{"compound": "WSe3", "space_group": "P21/c", "method": "vdW-DF2", "remark": "doubtful: it includes the strain energy of another functional's geometry", "formation energy [eV per atom]": 0.03}
{"compound": "NaVOCl4", "space_group": "C2", "method": "rVV10", "remark": "doubtful", "mean electron effective mass [electron masses]": 2.35}
{"compound": "Nb2Rh2BiSb", "space_group": "P-4m2", "method": "DFT-r2SCAN", "remark": "doubtful", "density of states within about 0.4 eV of the Fermi level [states/eV per atom]": 0.737, "largest spin moment on one atom [μB]": 1.226}
{"compound": "VPbO2", "space_group": "R-3m", "system": "+3% [1-100] uniaxial strain", "method": "DFT-HSE06", "density of states within about 0.2 eV of the Fermi level [states/eV per atom]": 0.098, "spin polarisation near the Fermi level [%]": 23.64, "largest spin moment on one atom [μB]": 1.683, "uniaxial stress, positive in tension [GPa]": 0.701}